DFT results

Task: estimate the r2SCAN+rVV10 result for Mo(CO)6 adsorbed on a full inhibitor layer of benzaldehyde (bound by benzaldehyde → C7H5O* + ½ H2; 2.0 per nm²) on clean W(110) (1.48 nm² cell).
Answer: shortest distance from the molecule's O to the surface's W 2.19 Å, height of the precursor's Mo above the undisturbed layer's top heavy atom 2.9 Å and net Bader charge of the adsorbed molecule -0.24 e